TiCuAg3Al (Amm2) | PBEsol | E_f: -0.08 eV atom⁻¹